3C-silicon carbide, pair made of carbon on the silicon site and carbon on the silicon site, in its lowest form at each charge | DFT-HSE06 (remark: the pair may not be bound; not checked against measurements) | (+/0) level relative to the valence band maximum: 0.21 eV | pressure coefficient of the (+1/0) charge transition level with respect to the valence band edge: -25 meV/GPa | d(E_C − E_T)/dp, +1/0 level: 22 meV/GPa
GeSi3 (P-4m2), Ce on Si's site, an ordered alloy, on the 2g site with 2 Si + 2 Ge neighbours at a mean 2.38 Å | r²SCAN with HSE06 band edges (remark: less sure for a partly filled d or f shell; a charge may not be stable; this method missed its lab check) | (+/0) level relative to the valence band maximum: 0.51 eV | (+/0) level's depth below the conduction band minimum: 0.41 eV | (0/−) level relative to the valence band maximum: 0.61 eV | (0/−) level's depth below the conduction band minimum: 0.31 eV
hafnon (hafnium silicate), pair made of a phosphorus substitutional on silicon and a titanium substitutional on hafnium, in its lowest form at each charge | DD-r²SCAN (remark: not checked against measurements) | (0/−) level relative to the valence band maximum: 6.61 eV | pressure coefficient of the (0/-1) charge transition level with respect to the valence band edge: 42 meV/GPa | d(E_C − E_T)/dp, 0/-1 level: -18 meV/GPa
HZO (P-1), iron substitutional on zirconium, an ordered alloy | DFT-HSE06 (remark: less sure for a partly filled d or f shell; the host's gap may be too narrow; this method missed its lab check) | (−/2−) level relative to the valence band maximum: 3.47 eV | (−/2−) level's depth below the conduction band minimum: 1.97 eV
monoclinic hafnium oxide, pair made of a lutetium substitutional on hafnium and an oxygen vacancy defect, on the O site with 3 Hf neighbours at a mean 2.08 Å, net spin 0 μB at charge +1 and 1 μB at charge 0, in a metastable form at charge 0 | DD-r²SCAN | (+/0) level relative to the valence band maximum: 4.38 eV | (+/0) level's depth below the conduction band minimum: 2.20 eV
beta-Ga2O3 (C2/m), S on O's site next to a vacancy of Ga, on the Ga site with 4 O neighbours at a mean 1.84 Å and the O site with 3 Ga neighbours at a mean 1.91 Å, net spin 1 μB at charge -2 and 0 μB at charge -3 | DFT-r2SCAN (remark: one charge is never the lowest (negative U); this method missed its lab check) | (2−/3−) level relative to the valence band maximum: 2.19 eV | (2−/3−) level's depth below the conduction band minimum: 0.83 eV
A-type lanthanum oxide, chromium substitutional on lanthanum, net spin 1 μB at charge +4 and 0 μB at charge +3 | DFT-r2SCAN (remark: one charge would lose its carrier to a band; the host itself traps this carrier about as well; this method missed its lab check) | (4+/3+) level relative to the valence band maximum: -0.31 eV | (4+/3+) level's depth below the conduction band minimum: 4.53 eV
gallium nitride, pair made of an arsenic substitutional on nitrogen and a magnesium substitutional on gallium, in its lowest form at each charge | DD-r²SCAN (remark: the pair may not be bound; not checked against measurements) | (0/−) level relative to the valence band maximum: 1.54 eV | pressure coefficient of the (0/-1) charge transition level with respect to the valence band edge: 4 meV/GPa | d(E_C − E_T)/dp, 0/-1 level: 33 meV/GPa
rhombohedral yttrium oxyfluoride, erbium substitutional on yttrium | DFT-HSE06 (remark: a charge may not be stable; the carriers may be the host's own; the host's gap may be too narrow; 4f levels left out) | (−/2−) level relative to the valence band maximum: 6.34 eV | (−/2−) level's depth below the conduction band minimum: 0.30 eV
tetragonal lead titanate, beryllium substitutional on titanium | r²SCAN with HSE06 band edges (remark: the host's gap is unsure; the carriers probably lie mostly on the host's atoms) | (0/2−) level relative to the valence band maximum: 0.45 eV | (0/2−) level's depth below the conduction band minimum: 2.61 eV
tetragonal tin monoxide, rhodium substitutional on tin | DD-RSH-CAM (remark: an unsure finite-size correction; less sure for a partly filled d or f shell; the host's gap may be too wide; this method missed its lab check) | (0/−) level relative to the valence band maximum: 0.21 eV
1T-SnS2 (monolayer, free-standing), defect: H adatom | DFT-HSE06 (remark: a charge is only barely stable; such values missed their lab check) | (0/−) level relative to the valence band maximum: 2.42 eV | (0/−) level's depth below the conduction band minimum: 0.11 eV | (0/-1) charge transition level relative to the vacuum level: -5.03 eV
an extra Ni atom in amorphous ZnSnO3, mean over cells' lowest sites | DFT-r2SCAN (remark: not checked against measurements; a learned potential made the glass; charge or spin leaves the guest in some cells; inside a band) | (3+/2+) level relative to the valence band maximum: -0.16 eV
zinc-blende InP (F-43m), interstitial N | DD-RSH-CAM (remark: a lower state may be missing; this method missed its lab check) | (+/0) level relative to the valence band maximum: 0.52 eV
C (Fd-3m), vacancy of C next to interstitial H, net spin 2 μB at charge -1 and 1 μB at charge -2 | DFT-HSE06 | (−/2−) level relative to the valence band maximum: 4.44 eV | (−/2−) level's depth below the conduction band minimum: 0.86 eV
alpha-quartz germanium dioxide, interstitial palladium atom | r²SCAN with HSE06 band edges (remark: a lower state may be missing; less sure for a partly filled d or f shell; the host's gap may be too narrow) | (+/0) level relative to the valence band maximum: 3.81 eV | (+/0) level's depth below the conduction band minimum: 1.67 eV
bixbyite indium oxide (Ia-3), technetium substitutional on indium, on the In site with 6 O neighbours at a mean 2.19 Å, net spin 2 μB at charge +2 and 3 μB at charge +1, in a metastable form at charge +1 | DFT-r2SCAN (remark: this method missed its lab check) | (2+/+) level relative to the valence band maximum: 1.10 eV | (2+/+) level's depth below the conduction band minimum: 0.57 eV
alpha-alumina (R-3c), pair made of a carbon substitutional on aluminum and a lanthanum substitutional on aluminum, in its lowest form at each charge | DFT-r2SCAN (remark: not checked against measurements) | (2+/+) level relative to the valence band maximum: 0.54 eV | pressure coefficient of the (+2/+1) charge transition level with respect to the valence band edge: 4 meV/GPa | d(E_C − E_T)/dp, +2/+1 level: 46 meV/GPa
monoclinic zirconia, palladium substitutional on zirconium, net spin 2 μB at charge +2 and 1 μB at charge +1, in a metastable form at charge +1 | DFT-r2SCAN (remark: the same atoms are lower as another defect; one charge would lose its carrier to a band; the host itself traps this carrier about as well; this method missed its lab check) | (2+/+) level relative to the valence band maximum: -0.18 eV | (2+/+) level's depth below the conduction band minimum: 4.33 eV
wurtzite AlN (P63mc), Se on N's site, net spin 0 μB at charge +1 and 1 μB at charge 0 | DFT-r2SCAN (remark: this method missed its lab check) | (+/0) level relative to the valence band maximum: 4.56 eV | (+/0) level's depth below the conduction band minimum: 0.34 eV
boron nitride (F-43m), vanadium substitutional on boron, net spin 2 μB at charge 0 and 3 μB at charge -1 | DFT-r2SCAN (remark: this method missed its lab check) | (0/−) level relative to the valence band maximum: 4.89 eV | (0/−) level's depth below the conduction band minimum: 0.11 eV
wurtzite beryllium oxide, lead substitutional on beryllium | DFT-HSE06 (remark: not converged with the cell's size; spin-orbit coupling matters here, and is left out; the host's gap may be too narrow) | (2−/4−) level relative to the valence band maximum: 8.68 eV | (2−/4−) level's depth below the conduction band minimum: 0.88 eV
magnesium oxide, technetium substitutional on magnesium, net spin 1 μB at charge 0 and 0 μB at charge -1 | DD-r²SCAN | (0/−) level relative to the valence band maximum: 6.44 eV | (0/−) level's depth below the conduction band minimum: 2.18 eV